{"formula": "Bi6Te6Se2S", "case": "sheet", "xc": "PBEsol", "remark": "doubtful: it includes the strain energy of another functional's geometry", "energy of mixing from Bi2Te2Se and Bi2Te2S as such sheets [meV/atom]": 2.346}